Computed values

Crystal	Case	Theory	Remark	Packing density with the lowest energy per molecule (out of 3.54, 4.04 and 4.72) [molecules/nm²]
clean W(110)	ordered monolayer of the amine C6H7N (R-NH2 → RNH2*, R = phenyl)	rev-vdW-DF2	this kind of calculation missed its lab check	4.04